1. α-Al2O3 in R-3c, Ge on Al's site next to N on O's site, charge +1, spin 1/2, about C1 symmetry, nucleus: Ge with 1 N at 1.85 Å and 5 O at 1.85 to 1.99 Å, part of the defect, 1.85 Å from the atom with the most spin: DD-PBE0 on HSE06 geometries quadrupole coupling eQVzz/h of ⁷³Ge 35.2 MHz, net spin on the atom (in its Voronoi cell) -0.003 electrons
2. alpha-quartz GeO2 in P3121, trigonal, germanium–oxygen divacancy (VGe–VO), charge +1, spin 1/2, about C1 symmetry, nucleus: Ge with 4 O at 1.74 to 1.75 Å, 4.42 Å from the atom with the most spin: HSE06 quadrupole coupling eQVzz/h of ⁷³Ge 6.82 MHz, field-gradient asymmetry η 0.61, net spin on the atom (in its Voronoi cell) 0.000 electrons
3. C in Fd-3m, Ge on C's site next to O on C's site, charge -1, spin 1/2, about C1 symmetry, nucleus: Ge with 1 O at 1.71 Å and 4 C at 1.81 to 2.24 Å, part of the defect, 2.57 Å from the atom with the most spin: r²SCAN on HSE06 geometries quadrupole coupling eQVzz/h of ⁷³Ge -38.6 MHz, net spin on the atom (in its Voronoi cell) 0.002 electrons
4. wurtzite AlN in P63mc, Ge on Al's site next to Ti on Al's site, charge -1, spin 1/2, about Cs symmetry, nucleus: Ge with 3 N at 1.96 to 1.98 Å and 1 Ti at 2.62 Å, part of the defect, 2.62 Å from the atom with the most spin: PBEsol on HSE06 geometries quadrupole coupling eQVzz/h of ⁷³Ge 53.6 MHz, net spin on the atom (in its Voronoi cell) 0.059 electrons